Simulation summary

Compound  Space group  Case  Theory  Remark  Conduction-band effective mass [mₑ]
C₄H₂₀Cl₆Ir₂O₆  P1̄, #2  uniaxial strain ∥ [100]: -3%  r2SCAN+rVV10+SOC  doubtful  3.85
beta-tellurium dioxide  Pbca, #61  -  rev-vdW-DF2  -  0.50
gahnite (zinc aluminate)  -  [001]–[110] shear strain: +4.5%  GLLB-SC  -  0.40
Cs₂CoSeSF  Cm, #8  -  r2SCAN+rVV10  doubtful  0.89
trifluorophosphine  Ama2, #40  at 8 GPa  HSE06+D3  doubtful  2.03
Li3N  P6/mmm  -1.2% biaxial strain in the (0001) plane  TASK  -  0.34
Cs6OSe2  P-3m1  -  DFT-r2SCAN  -  0.38
SiSSe  P2₁/c, #14  uniaxial strain ∥ [001]: +2%  rMS-RPBEl  -  0.77
BaSrMnO₄  I4mm, #107  -  DFT-r2SCAN  doubtful  0.40
CuAgSi4N6  P-6m2  -  GAM  doubtful  0.42
hexachlorobenzene (C₆Cl₆)  -  -  r2SCAN+D4  -  0.87
magnesium aluminum oxide  R3m, #160  uniaxial strain ∥ [112̄0]: -1.2%  DFT-r2SCAN  -  0.43